Al5Ag3La2 (Ibam, No. 72) by r2SCAN meta-GGA => N(E_F) 0.46 per eV per atom
SnLa (Cmmm, No. 65) by r2SCAN meta-GGA => resistivity × MFP, worst axis 25.3 ×10⁻¹⁶ Ω m²
CsErP4O12 (P21/c) by HSE06 hybrid DFT (remark: 4f levels left out) => calculated E_gap 7.67 eV
Cu4SrSb2 (P4_2/mnm, No. 136) by r2SCAN meta-GGA => mean atomic volume 19.1 Å3/atom
Mg5LaSr4 (P4/mmm, No. 123) by r2SCAN meta-GGA => magnetic moment at the La site 0.15 Bohr magnetons
BaHfSe3 (C2/c) by r2SCAN+rVV10 => effective mass of electrons at an angle of 21° to [101] 0.13 mₑ, m_e* along b 0.19 mₑ, effective mass of electrons at an angle of 15° to [10−1] 0.49 mₑ
PuMnMg2O6 (R3, No. 146) by r2SCAN+U => minimum Mn–O interatomic distance 1.93 Å, minimum Mg–O interatomic distance 2.02 Å, minimum Pu–O interatomic distance 2.17 Å
Pd2NiY3 (P4/mmm, No. 123) by r2SCAN meta-GGA => Y 4d partial density of states at the Fermi level per eV per Y atom 0.64, Ni 3d partial density of states at the Fermi level per eV per Ni atom 0.53, Pd 4d partial density of states at the Fermi level per eV per Pd atom 0.17